Simulation summary

hcp Gd in P63/mmc by vdW-DF3-opt2 (remark: in its own antiferromagnetic order) => net magnetization 0.00 μB/atom [experiment: saturation moment per atom 7.6 μB (from low-temperature saturation magnetisation)]
NbN (niobium nitride) in Fm$\bar{3}$m, No. 225 by optB88-vdW => E$_{form}$ -1.16 eV per atom [experiment: NbN (phase not stated): formation enthalpy -59 kcal/mol, or -1.28 eV/atom (298 K)]